Simulation summary

Task: estimate the HSE result for a (110) slab of tetragonal Ta₄W₅Mo (P4/mmm, #123) (6.8 Å film).
Answer: WF 4.86 eV

Task: estimate the HSE result for hexagonal Hf₂Cr₃Ir (P6₃/mmc, #194).
Answer: bulk elastic modulus 221 GPa